Calculated properties

* W monomer on Re(0001): r2SCAN+rVV10 nearest-neighbor Re distance at the saddle point of the minimum-barrier hop 2.35 Å, Δz from the clean surface's topmost atom, at the saddle point of the hop with the lowest activation energy 1.81 Å, q_Bader(TS), lowest-barrier hop 0.14 e, magnitude of the Hirshfeld atomic spin population N↑ − N↓ of the adatom at the easiest hop's saddle point 0.00 Bohr magnetons
* single adatom of Mo on the Ru(0001) substrate capped with one pseudomorphic Re layer: r2SCAN+rVV10 (remark: the added element's arrangement is assumed) nearest-neighbour distance to Re at the preferred adsorption site 2.43 Å, adatom height at the lowest-energy site, relative to the outermost atom of the clean surface 1.87 Å, net atomic charge from Bader analysis at the most stable site 0.31 e, abs(μ_spin) on the adatom (Hirshfeld, lowest site) 0.00 Bohr magnetons, E_hcp − E_fcc -0.463 eV